Calculated properties

According to PBEsol+DMFT, Ni_Ru in Sr2RuNbO6 (space group Fm-3m, #225) (1 in 4) has a largest screened d-shell local moment in the paramagnetic phase of 1.757 Bohr magnetons and a largest instantaneous d-shell moment m_inst of 1.824 Bohr magnetons.